Al2TaVO8 (aluminum tantalum vanadium oxide) (Cm) was studied in GGA-PBEsol, where its average nearest-neighbor distance at the 6-coordinate V site equals 1.939 angstrom.
Within GGA-PBEsol, HfTiNbVN4 (P2/m) is found to have an average nearest-neighbor distance at the 6-coordinate V site of 2.156 angstrom.
Within GGA-PBE, VNbO4 (vanadium niobium oxide) (P21/c) is found to have an average nearest-neighbor distance at the 6-coordinate V site of 2.037 angstrom.
NaVP2S7 (C2) was studied in GGA-PBE, where its average nearest-neighbor distance at the 6-coordinate V site equals 2.455 angstrom.
TaVO5 (tantalum vanadium oxide) (Pm) was studied in GGA-PBE, where its average nearest-neighbor distance at the 6-coordinate V site equals 1.939 angstrom.
Within GGA-PBE, HfTa2V4N7 (hafnium tantalum vanadium nitride) (C2/m) is found to have an average nearest-neighbor distance at the 6-coordinate V site of 2.156 angstrom.